Computed values

compound; space group; system; theory; remark; substitutional energy [eV]
calcium gold arsenide (CaAuAs); P31m; Ge replacing As (next to 3 Au and 6 Ca), sublattice concentration 1/9; PET-MAD-S 1.6 (machine-learned potential); -; 0.86
calcium orthostannate; Pbam; Ga replacing Sn, sublattice concentration 1/8; DFT-HSE06; doubtful: it includes the strain energy of another functional's geometry; 2.74
ordered CdS0.6Se0.4; Cm; As replacing S (site 1 of 2), sublattice concentration 1/9; DFT (LDA); doubtful: it includes the strain energy of another functional's geometry; 2.42
hafnium tungsten molybdenum silicide (HfW2MoSi8); Fmmm; Al replacing Si (next to 1 Mo, 5 Si and 4 W), sublattice concentration 1/16; PET-OMAD-S (machine-learned potential); -; 0.33
lead ruthenium titanium oxide (PbRu2TiO6); R3; Bi replacing Pb, sublattice concentration 1/4; DFT-HSE06; doubtful: it includes the strain energy of another functional's geometry; -0.74
NaPb2O6I; P21/c; F substituting for O (site 3 of 3), 1 in 24; DFT-r2SCAN; -; -0.66
AgNCO; P21/m; Ru substituting for Ag, 1 in 8; vdW-DF2; doubtful: it includes the strain energy of another functional's geometry; 2.37
Mg-Pt-Pd-Au compound MgPtPdAu; Pmmm; Cd replacing Mg, sublattice concentration 1/8; SOGGA11; doubtful: it includes the strain energy of another functional's geometry; 1.43
delta′-dititanium nitride; I41/amd; In replacing Ti, sublattice concentration 1/20; optB88-vdW; doubtful: it includes the strain energy of another functional's geometry; 3.64
akimotoite (magnesium metasilicate); -; As replacing Mg, sublattice concentration 1/8; rev-vdW-DF2; doubtful: it includes the strain energy of another functional's geometry; 8.56
Mg-Sc-In compound MgSc4In3; Pmma; Zr replacing Sc (site 2 of 2), sublattice concentration 1/16; DFT-HSE06; -; 0.40
Ti-V compound TiV7; R-3m; Hf replacing Ti, sublattice concentration 1/4; SOGGA; doubtful: it includes the strain energy of another functional's geometry; 0.51
scheelite zirconium germanate; -; B replacing Ge, sublattice concentration 1/8; DFT (LDA); doubtful: it includes the strain energy of another functional's geometry; 1.67
nickel thallium osmium oxide (NiTl2OsO6); Fm-3m; Ga replacing Ni, sublattice concentration 1/4; r2SCAN+rVV10; not the ground state; -1.79
YRh7; Fm-3m; Cu substituting for Rh (next to 12 Rh), 1 in 28; SOGGA; -; 0.80
ordered Mg0.5Zn0.5O; P3m1; In replacing Zn, sublattice concentration 1/9; DFT-PBEsol; -; 1.06